| crystal | symmetry | system | functional | remark | result |
|---|---|---|---|---|---|
| orthorhombic Al3AsN2 | Cmc21, orthorhombic | - | MACE-MPA-0 (machine-learned potential) | - | cell volume per atom 13.7 Å³/atom |
| (11-20)-oriented trigonal CuH6IrK2 surface | P-3m1, trigonal | 11.3 Å thick layer | HSE | - | calculated band gap Eg 2.70 eV |
| trigonal Se5SnTe5Zr4 | P3m1, trigonal | Sb atom occupying a Te lattice site (Sb_Te) (site 5 of 5), 1/15 substitution | r2SCAN+D3(BJ) | - | a-axis lattice constant 3.885 angstrom; c 32.51 angstrom; mean distance between the dopant and its 3 nearest neighbours 2.939 angstrom; relative change in mean atomic volume -0.416 % |
| (11-20)-oriented hexagonal RbS4TlY2 surface | P-6m2, hexagonal | 10.0 Å thick layer | HISS | - | EA 1.63 eV |
| hexagonal Bi2GaHf3Zr3 | P-62m, hexagonal | - | PET-OMAD-S (machine-learned potential) | - | E_form -0.44 eV atom⁻¹ |
| Li2PdBr6 | P-31m | - | HSEsol | - | calculated band gap Eg 2.14 eV |
| monoclinic Br6NaTa | C2/m, monoclinic | two-dimensional structure, 2 layers thick | rVV10 | - | energy of cleavage 0.28 J/m^2 |
| monoclinic GaPdY2 | P21/m, monoclinic | neutral Y-site vacancy (V_Y) (next to 4 Ga and 3 Pd), relative to the pure elements, supercell of 32 atoms | HSE | doubtful: it includes the strain energy of another functional's geometry | E_f 3.01 eV |